DFT (r2SCAN) predicts that Zr2Ru5SnSi2 (P4/mbm) has a mean Bader charge (Zr) of 1.74 e, a mean Bader charge (Ru) of -1.05 e, a mean Bader charge (Sn) of 0.46 e and a mean Bader charge (Si) of 0.66 e. DFT (r2SCAN) predicts that Ca3Al5 (P63/mmc) has a mean Bader charge (Ca) of 1.29 e and a mean Bader charge (Al) of -0.78 e. r2SCAN+rVV10 predicts that NaBa3NbS6 (R-3c) has a mean Bader charge (Na) of 0.86 e, a mean Bader charge (Ba) of 1.49 e, a mean Bader charge (Nb) of 2.12 e and a mean Bader charge (S) of -1.24 e. r2SCAN+U gives K3FeO3 (C2/m) a mean Bader charge (K) of 0.82 e, a mean Bader charge (Fe) of 1.65 e and a mean Bader charge (O) of -1.37 e. DFT (r2SCAN) predicts that LaPO4 (Pnma) has a mean Bader charge (La) of 2.32 e, a mean Bader charge (P) of 3.88 e and a mean Bader charge (O) of -1.55 e. DFT (r2SCAN) gives Pd8Ge2Si (C2/m) a mean Bader charge (Pd) of -0.24 e, a mean Bader charge (Ge) of 0.50 e and a mean Bader charge (Si) of 0.93 e. DFT (r2SCAN) predicts that SrAu3Ge (I4mm) has a mean Bader charge (Sr) of 1.50 e, a mean Bader charge (Au) of -0.60 e and a mean Bader charge (Ge) of 0.31 e. DFT (r2SCAN) predicts that Mg2PtAl3 (P63/mmc) has a mean Bader charge (Mg) of 1.60 e, a mean Bader charge (Pt) of -4.44 e and a mean Bader charge (Al) of 0.41 e.